First-principles data

Ba₅SnGe₂ in #69, Ca on the Ba site (CaBa) (14-fold site), 1/20 substitution / BEEF-vdW (remark: doubtful: it includes the strain energy of another functional's geometry) / substitutional energy: -0.02 eV
ScTiPd₆ in #123, Ag on the Pd site (AgPd) (next to 8 Pd and 4 Ti), 1/24 substitution / r2SCAN (remark: doubtful) / substitutional energy: 0.51 eV
SnW₂MoS₈ in #187, Cl on the S site (ClS) (site 2 of 4), 1/24 substitution / rVV10 / substitutional energy: 1.19 eV
Ag3NO3Se in R3c, Bi substituting for Ag, 1 in 12 / HSE06 / substitutional energy: 0.80 eV
alpha-strontium cyanamide in #62, Ba on the Sr site (BaSr), 1/8 substitution / r2SCAN-L (remark: doubtful: it includes the strain energy of another functional's geometry) / substitutional energy: 0.19 eV
PbRu2TiO6 in R3, Sn substituting for Pb, 1 in 4 / r2SCAN+rVV10 (remark: doubtful: it includes the strain energy of another functional's geometry) / substitutional energy: -0.39 eV
Zr₈In₂C₃N₃ in #164, Pb on the Zr site (PbZr) (next to 6 C), 1/24 substitution / HSE06 / substitutional energy: 8.24 eV
Hf2Ni9Al in P4/mmm, Fe substituting for Ni (site 3 of 4), 1 in 36 / PET-OMat-S (machine-learned potential) / substitutional energy: 0.88 eV